{"compound": "Ca₃NaO₆Sb", "space_group": "R3̄c", "method": "r2SCAN", "magnitude of the Ca quadrupole coupling constant [MHz]": 2.24, "highest Ca NQR frequency [MHz]": 0.438, "electric field gradient V_zz at Sb [×10²¹ V/m²]": 0.32, "η_Q(Sb)": 0.00, "magnitude of the Sb quadrupole coupling constant [MHz]": 4.19, "highest Sb NQR frequency [MHz]": 1.26}
{"compound": "Ba₂Ni₇P₄", "space_group": "Pmn2₁", "method": "r2SCAN", "Bader partial charge averaged over Ba sites [e]": 1.22, "Bader partial charge averaged over Ni sites [e]": 0.04, "Bader partial charge averaged over P sites [e]": -0.69}
{"compound": "Cs₃Te₄Tl₂", "space_group": "C2/c", "method": "r2SCAN+rVV10", "atomic volume [A^3/atom]": 47.4}
{"compound": "Bi₂FePd₉", "space_group": "P4/mmm", "method": "r2SCAN", "magnetization M [μB/atom]": 0.36}